1. Ag3Al5 (space group P2/m), neutral Al vacancy (next to 5 Ag and 7 Al), 32-site supercell, μ_Ag at the Ag-rich limit: SevenNet-l3i5 (machine-learned potential) formation enthalpy 0.36 eV